Computed values

| compound | functional | E_inv (r2SCAN, negative for inverted bands) [eV] |
|---|---|---|
| chalcopyrite cadmium silicon diarsenide | r2SCAN with spin-orbit coupling | 1.13 |